First-principles data

Within hybrid DFT (HSE06), the neutral Va_{Hf} defect in Hf6Zr2N in Fm-3m, cubic (supercell size: 36 atoms, reference: pure elements) (remark: doubtful: it includes the strain energy of another functional's geometry) is found to have a ΔEf of 2.8 eV.
Within PET-MAD-S 1.6 (machine-learned potential), the neutral Va_{Si} defect (next to 4 Mo, 1 Nb and 5 Si) in NbWMo2Si8 in P4/mmm, tetragonal (supercell size: 48 atoms, reference: pure elements) is found to have a ΔEf of 2.4 eV.
Within r2SCAN+D4, the neutral Va_{I} defect (6-fold site) in Cs2CuAuI6 in I4/mmm, tetragonal (supercell size: 30 atoms, reference: pure elements) (remark: doubtful: it includes the strain energy of another functional's geometry) is found to have a ΔEf of 1.1 eV.
The neutral Va_{Ba} defect (next to 2 Ag and 1 Rh) in Ba8RhPtAg2 in P2/m, monoclinic (supercell size: 24 atoms, reference: pure elements) was studied in hybrid DFT (HSE06) (remark: doubtful: it includes the strain energy of another functional's geometry), where its ΔEf equals 1.5 eV.
The neutral Va_{Nb} defect (site 5 of 5) in TaNb14Rh in P4/mmm, tetragonal (supercell size: 32 atoms, reference: pure elements) was studied in DFT (PBEsol), where its ΔEf equals 3.2 eV.
The neutral B_{i} defect in Sr2Pd5P2 in P4/mmm, tetragonal (supercell size: 36 atoms, reference: pure elements) was studied in SG4 (remark: doubtful: it includes the strain energy of another functional's geometry), where its ΔEf equals 0.2 eV.
Within r2SCAN+SOC, a neutral Hf vacancy (next to 3 C and 3 N) in Hf2Nb4CN5 in P3m1 (48-atom cell, from the pure elements) is found to have a ΔEf of 4.1 eV.
The neutral Va_{N} defect (next to 1 Ga and 3 In) in ordered Sc0.2In0.6Ga0.2N in R3m, rhombohedral (supercell size: 30 atoms, reference: pure elements) was studied in r2SCAN+D3(BJ) (remark: doubtful: it includes the strain energy of another functional's geometry), where its ΔEf equals 2.2 eV.